Computed values

Formula  Symmetry  System  Theory  Remark  Result
MgHfFe2Si2H2  P4mm, No. 99  double counting: fixed, bands: r2scan, kelvin: 600  r²SCAN+DMFT at 600 K with a fixed double counting, paramagnetic  -  paramagnet's gap by DMFT 0.0 eV; paramagnet's largest lasting local moment along one axis by DMFT 0.62 μB; largest instantaneous local moment along one axis by DMFT 1.73 μB
NbVAs2 (niobium vanadium arsenide)  P21/m, No. 11  (011) surface  r²SCAN  -  work function 4.88 eV
LiMgZnCoMn2O8  P212121, No. 19  -  r²SCAN+U  -  density 4.78 g/cm³; energy above competing phases 2 meV/atom
Ni2TeS  P1, No. 1  -  r²SCAN+rVV10  -  energy of formation -0.35 eV per atom
intermetallic Ba2Pd  P-3m1, No. 164  -  optB86b-vdW  -  energy of formation -0.44 eV per atom
BaMo2O4 (barium molybdenum oxide)  Fd-3m, No. 227  -  r²SCAN+U  -  net moment 0.00 μB per atom
Be4BP  Pnma, No. 62  -  HSE  -  calculated band gap 0.00 eV
Ge3N4  Imma  -  r²SCAN  -  electronic permittivity by r2SCAN 6.44
Ta4Nb2MnFe6H3  R32, No. 155  double counting: fixed, bands: r2scan, kelvin: 600  r²SCAN+DMFT at 600 K with a fixed double counting, paramagnetic  -  paramagnet's gap by DMFT 0.0 eV; paramagnet's largest lasting local moment along one axis by DMFT 0.81 μB
Ba4Sc2Cr5HfGe2VO8  P4/mmm  -  r²SCAN  -  energy of formation -2.18 eV per atom
Fe6SiAs2  P-62m  -  r²SCAN with spin-orbit coupling in second variation  -  orbital moment of the most magnetic atom in r2SCAN 0.052 μB
MgRu2O6 (magnesium ruthenium oxide)  P42/mnm, No. 136  -  HSE  -  net moment 0.00 μB per atom
Pd7In5  C2/m  -  r²SCAN  -  volume 17.0 Å³ per atom
HfTi4As3  Pnma  -  r²SCAN  -  bulk modulus 145 GPa
Pd6BiSe2  I4mm  -  r²SCAN  -  bulk modulus 99 GPa
BeSn2N2 (beryllium tin nitride)  P1, No. 1  -  r²SCAN+rVV10  -  volume 15.4 Å³ per atom
IrSb2O5  Cc  -  r²SCAN+rVV10  -  density 8.70 g/cm³; energy above competing phases 100 meV/atom; cohesive energy 4.69 eV/atom; states at Fermi level 0.18 per eV per atom
NiMoN2 (nickel molybdenum nitride)  R3m, No. 160  -  r²SCAN  -  energy of formation -0.30 eV per atom
intermetallic LaV2Cu2  R-3m, No. 166  -  r²SCAN  the magnetic order is undecided  net moment 0.10 μB per atom
CsAgF6 (cesium silver fluoride)  R-3, No. 148  -  r²SCANh  -  volume 17.5 Å³ per atom
BeAlAsTe  P3m1, No. 156  -  AFQMC on cohesion (against r²SCAN+rVV10)  -  correction by AFQMC to the cohesive energy -0.14 eV per atom
ZrWS5 (zirconium tungsten sulfide)  P21/m, No. 11  -  r²SCAN+rVV10  -  volume 20.6 Å³ per atom
Nb10V14GaSn7H2  Cmmm  -  r²SCAN  -  energy of formation -0.17 eV per atom
Co3Si (cobalt silicide)  Cmcm, No. 63  (221) surface  GGA-PBEsol  -  surface energy 2.42 J/m²
Zr7N  P21/m  no spin  r²SCAN  -  calculated band gap 0.00 eV
Cs3CdVSe5 (cesium cadmium vanadium selenide)  C2/m, No. 12  -  r²SCAN  -  volume 40.0 Å³ per atom
NiAl3Ge3  P-3m1  -  r²SCAN  -  density 4.57 g/cm³; energy above competing phases 12 meV/atom; cohesive energy 4.09 eV/atom; states at Fermi level 0.14 per eV per atom
CdGa2O2 (cadmium gallium oxide)  P21/c, No. 14  -  r²SCAN  -  net moment 0.00 μB per atom
TmFeRh2  Fm-3m  -  r²SCAN  -  shear modulus 43 GPa; Young's modulus 117 GPa
NiTi2S4  C2/m  -  r²SCAN  -  largest atomic moment 0.85 μB; magnetisation 0.02 T; size of the spin polarisation at Fermi level 55 %
Ru3O8 (ruthenium oxide)  P21/c, No. 14  -  r²SCAN  the magnetic order is undecided  net moment 0.07 μB per atom
SrTa2H6 (strontium tantalum hydride)  Cc, No. 9  -  r²SCAN  -  calculated band gap 0.00 eV